Simulation summary

W2RuPt3Ni2 (Fmmm)
functional: r2SCAN meta-GGA
remark: doubtful: the cell and its end members may not have kept one structure
energy of mixing from WRu2Ni and WPt2Ni in the P4/mmm structure: -21.31 meV/atom